Task: estimate the r²SCAN result for w-Al0.67Sc0.33N:(Hf,C) with Hf substituting 2.08% of cations and C substituting 2.08% of anions (stress-free, one quasi-random Al31Sc16HfCN47 cell) (remark: the same calculation in r2SCAN+rVV10 missed its lab check).
Answer: electromechanical coupling kt² 22.0 %

Task: estimate the PBEsol result for wz-Al0.75Sc0.25N with a cation-site Lu concentration of 12.5% (stress-free, one quasi-random Al30Sc12Lu6N48 cell) (remark: the same calculation in r2SCAN+rVV10 missed its lab check).
Answer: electromechanical coupling kt² 25.4 %

Q: What does PBEsol give for wz-AlN with a cation-site B concentration of 16.7% ((0001) film at +1% biaxial strain, one quasi-random Al40B8N48 cell) (remark: the same calculation in r2SCAN+rVV10 missed its lab check)?
A: The electromechanical coupling kt² is 7.7 %.

Q: What does r²SCAN+rVV10 give for (Zn, Ta)-codoped w-GaN with Zn on 4.17% and Ta on 2.08% of cation sites (stress-free, one quasi-random Ga45Zn2TaN48 cell) (remark: not checked against measurements)?
A: The electromechanical coupling kt² is 1.8 %.